At the LAK on r2SCAN geometries level, an O atom (bonded to 3 In and 1 Zn; 2.94 Å from the defect) at an O vacancy (charge 0; the missing O was bonded to 3 In and 1 Zn; nearest metals In at 2.0 Å, In at 2.1 Å, In at 2.5 Å, Zn at 2.8 Å and In at 3.0 Å) in amorphous In-Zn oxide (In:Zn = 2:1) (remark: such values missed their lab check; a learned potential made the glass; it may ionize in a larger cell) shows a ¹⁷O QCC (C_Q) of 2.22 MHz.
At the r2SCAN level, an O atom (bonded to 2 Ga and 1 Zn; 3.53 Å from the defect) at interstitial H (charge +1; as a hydroxyl; nearest metals Zn at 2.3 Å, Ga at 2.4 Å, Zn at 2.5 Å, Ga at 2.7 Å and Ga at 3.2 Å) in amorphous gallium-zinc oxide (2:1 Ga:Zn) (remark: such values missed their lab check; a learned potential made the glass; includes a lasting rearrangement of the glass) shows a ¹⁷O QCC (C_Q) of 4.25 MHz and an EFG asymmetry parameter η of 0.05.